Calculated properties

We ran r²SCAN on Ba2Rh4InSn (P-3m1) and found that its nearest neighbours (Rh–In) is 2.66 Å, its nearest neighbours (Rh–Sn) is 2.69 Å and its nearest neighbours (Ba–Rh) is 3.03 Å.

We ran r²SCAN on monoclinic BaS3O9 (No. 4) and found that its nearest neighbours (S–O) is 1.44 Å and its nearest neighbours (Ba–O) is 2.68 Å.

When trigonal YCuTe2 (No. 156) is calculated with r²SCAN+rVV10, the nearest neighbours (Cu–Te) is 2.58 Å and the nearest neighbours (Y–Te) is 3.02 Å.

When orthorhombic ScZr6Zn (No. 38) is calculated with r²SCAN, the nearest neighbours (Zr–Zn) is 2.94 Å, the nearest neighbours (Zr–Zr) is 2.98 Å and the nearest neighbours (Sc–Zr) is 3.05 Å.

We ran r²SCAN on cubic YZr3N4 (No. 221) and found that its nearest neighbours (Y–N) is 2.33 Å and its nearest neighbours (Zr–N) is 2.33 Å.

When Li3Cm(BO3)2 (P21/c) is calculated with r²SCAN, the nearest neighbours (B–O) is 1.37 Å, the nearest neighbours (Li–O) is 1.87 Å and the nearest neighbours (Cm–O) is 2.35 Å.

When tetragonal CePd2Ga2 (No. 129) is calculated with r²SCAN, the nearest neighbours (Pd–Ga) is 2.49 Å and the nearest neighbours (Ce–Pd) is 3.30 Å.

We ran r²SCAN+rVV10 on monoclinic Co2NbS3 (No. 11) and found that its nearest neighbours (Co–S) is 2.27 Å and its nearest neighbours (Nb–S) is 2.38 Å.

When RbAg2AsCl8 (P-1) is calculated with r²SCAN+rVV10, the nearest neighbours (As–Cl) is 2.39 Å, the nearest neighbours (Ag–Cl) is 2.42 Å and the nearest neighbours (Rb–Cl) is 3.26 Å.

We ran r²SCAN on low-temperature dimagnesium nickel tetrahydride and found that its nearest neighbours (Ni–H) is 1.53 Å and its nearest neighbours (Mg–H) is 2.00 Å.

We ran r²SCAN on tetragonal Ca2ScPt4Ge3 (No. 115) and found that its nearest neighbours (Pt–Ge) is 2.43 Å, its nearest neighbours (Sc–Pt) is 2.66 Å and its nearest neighbours (Ca–Ge) is 3.17 Å.

When hexagonal Ti6VBi2 (No. 189) is calculated with r²SCAN, the nearest neighbours (Ti–V) is 2.51 Å and the nearest neighbours (Ti–Bi) is 2.90 Å.

When tetragonal Tb2Pd2Pb (No. 127) is calculated with r²SCAN, the nearest neighbours (Pd–Pd) is 2.76 Å, the nearest neighbours (Tb–Pd) is 2.89 Å and the nearest neighbours (Pd–Pb) is 3.09 Å.

When HfRuPtCu (Pmmm) is calculated with r²SCAN, the nearest neighbours (Hf–Ru) is 2.70 Å and the nearest neighbours (Pt–Cu) is 2.70 Å.

We ran r²SCAN on orthorhombic ZrTaNi2 (No. 38) and found that its nearest neighbours (Ni–Ni) is 2.53 Å, its nearest neighbours (Ta–Ni) is 2.60 Å and its nearest neighbours (Zr–Ni) is 2.63 Å.

We ran r²SCAN on MgRuIr2Ga4 (R-3m) and found that its nearest neighbours (Ru–Ga) is 2.57 Å, its nearest neighbours (Ir–Ga) is 2.58 Å and its nearest neighbours (Mg–Ga) is 2.67 Å.

We ran r²SCAN on CaAl2SiO6 (P1) and found that its nearest neighbours (Si–O) is 1.62 Å, its nearest neighbours (Al–O) is 1.71 Å and its nearest neighbours (Ca–O) is 2.33 Å.

When rhombohedral La3N2 (No. 166) is calculated with r²SCAN+rVV10, the nearest neighbours (La–N) is 2.48 Å.

When tetragonal BaCaRh2Si2 (No. 99) is calculated with r²SCAN+rVV10, the nearest neighbours (Rh–Si) is 2.37 Å, the nearest neighbours (Ca–Si) is 3.09 Å and the nearest neighbours (Ba–Si) is 3.36 Å.

We ran r²SCAN on monoclinic SrAu2Sn2 (No. 11) and found that its nearest neighbours (Au–Sn) is 2.69 Å and its nearest neighbours (Sr–Au) is 3.37 Å.

We ran r²SCAN on monoclinic Ba6NiAu3 (No. 14) and found that its nearest neighbours (Ba–Ni) is 2.99 Å and its nearest neighbours (Ba–Au) is 3.18 Å.

We ran r²SCAN+U on Cr2(PO4)3 (R-3) and found that its nearest neighbours (P–O) is 1.53 Å and its nearest neighbours (Cr–O) is 1.85 Å.

When monoclinic Ca6Ag2AuN (No. 14) is calculated with r²SCAN, the nearest neighbours (Ca–N) is 2.43 Å, the nearest neighbours (Ca–Au) is 2.91 Å and the nearest neighbours (Ca–Ag) is 3.06 Å.

We ran r²SCAN on IrBe5 (F-43m) and found that its nearest neighbours (Be–Be) is 2.09 Å and its nearest neighbours (Ir–Be) is 2.46 Å.

When monoclinic ZnZr2F11 (No. 15) is calculated with r²SCAN, the nearest neighbours (Zn–F) is 2.01 Å, the nearest neighbours (Zr–F) is 2.01 Å and the nearest neighbours (F–F) is 2.12 Å.

We ran r²SCAN on monoclinic LiAgCuF6 (No. 15) and found that its nearest neighbours (Cu–F) is 1.86 Å, its nearest neighbours (Li–F) is 1.93 Å and its nearest neighbours (Ag–F) is 2.10 Å.

When rhombohedral Cs4AmO6 (No. 167) is calculated with r²SCAN, the nearest neighbours (Am–O) is 1.96 Å and the nearest neighbours (Cs–O) is 2.98 Å.

We ran r²SCAN on Tl2EuP4O12 (I-4) and found that its nearest neighbours (P–O) is 1.48 Å, its nearest neighbours (Eu–O) is 2.55 Å and its nearest neighbours (Tl–O) is 2.87 Å.

We ran r²SCAN on rhombohedral LuScO2 (No. 166) and found that its nearest neighbours (Sc–O) is 2.02 Å and its nearest neighbours (Lu–O) is 2.25 Å.

We ran r²SCAN on tetragonal YRh2Ga2 (No. 139) and found that its nearest neighbours (Rh–Ga) is 2.44 Å and its nearest neighbours (Y–Ga) is 3.23 Å.

We ran r²SCAN on La3Co2Ga3 (C2/m) and found that its nearest neighbours (Co–Ga) is 2.40 Å, its nearest neighbours (La–Co) is 2.48 Å, its nearest neighbours (La–Ga) is 3.23 Å and its nearest neighbours (Ga–Ga) is 3.31 Å.

We ran r²SCAN+rVV10 on monoclinic AgAuSn2Te4 (No. 10) and found that its nearest neighbours (Au–Te) is 2.92 Å, its nearest neighbours (Ag–Te) is 2.94 Å and its nearest neighbours (Sn–Te) is 3.04 Å.